{"formula": "Sc2PdCu", "sg": "No. 225", "xc": "rev-vdW-DF2", "electronic DOS in a window of about ±0.4 eV centered on the Fermi energy [states/eV per atom]": 0.763}
{"formula": "MnAuCu6", "sg": "No. 187", "case": "neutral Cu vacancy (site 1 of 2), simulation box of 24 atoms", "xc": "hybrid DFT (HSE06)", "remark": "not the ground state", "electronic DOS in a window of about ±0.4 eV centered on the Fermi energy [states/eV per atom]": 0.273, "degree of spin polarisation around EF [%]": -3.80, "total spin magnetic moment of the cell [μB]": 13.56, "highest spin magnetic moment among all atomic sites [μB]": 4.434}
{"formula": "Cs3RbK2Bi2", "sg": "No. 156", "xc": "DFT (PBEsol)", "electronic DOS in a window of about ±0.4 eV centered on the Fermi energy [states/eV per atom]": 0.764}
{"formula": "CaLa2Ag2Al7", "sg": "No. 160", "xc": "r²SCAN+rVV10", "electronic DOS in a window of about ±0.4 eV centered on the Fermi energy [states/eV per atom]": 0.403}
{"formula": "Sc2InS4", "sg": "No. 141", "case": "O replacing S, 1 in every 16 substituted", "xc": "DFT (PBEsol)", "electronic DOS in a window of about ±0.4 eV centered on the Fermi energy [states/eV per atom]": 0.306}
{"formula": "LaPdPb", "sg": "No. 157", "xc": "hybrid DFT (HSE06)", "electronic DOS in a window of about ±0.4 eV centered on the Fermi energy [states/eV per atom]": 0.312}
{"formula": "β-zirconium monosilicide", "sg": "No. 63", "case": "Co replacing Si, 1 in every 12 substituted", "xc": "DFT (PBEsol)", "electronic DOS in a window of about ±0.4 eV centered on the Fermi energy [states/eV per atom]": 0.475}
{"formula": "MnNiSn", "sg": "No. 216", "case": "Al replacing Ni, 1 in every 8 substituted", "xc": "DFT (LDA)", "remark": "doubtful", "electronic DOS in a window of about ±0.4 eV centered on the Fermi energy [states/eV per atom]": 0.513}
{"formula": "V2TiMoS8", "sg": "Pmm2", "case": "neutral S vacancy (next to 2 Ti and 1 V), 24-atom cell", "xc": "HSE06+D3(BJ)", "electronic DOS in a window of about ±0.4 eV centered on the Fermi energy [states/eV per atom]": 0.139, "degree of spin polarisation around EF [%]": 1.60, "total spin magnetic moment of the cell [μB]": 3.505, "highest spin magnetic moment among all atomic sites [μB]": 1.298}
{"formula": "LaFeSi", "sg": "No. 129", "xc": "PBEsol+SOC", "electronic DOS in a window of about ±0.4 eV centered on the Fermi energy [states/eV per atom]": 0.917}
{"formula": "Ta6VC7", "sg": "R-3m", "case": "Nb substituting for Ta (site 3 of 3), 4.17% Nb", "xc": "AM05", "remark": "doubtful: the cells may differ in a second way, such as a distortion that only some of them made, so their differences needn't come from the stated change", "electronic DOS in a window of about ±0.4 eV centered on the Fermi energy [states/eV per atom]": 0.350}
{"formula": "TaMoN", "sg": "P4/nmm", "case": "La substituting for Ta, 12.5% La", "xc": "DFT (r2SCAN)", "electronic DOS in a window of about ±0.4 eV centered on the Fermi energy [states/eV per atom]": 0.261}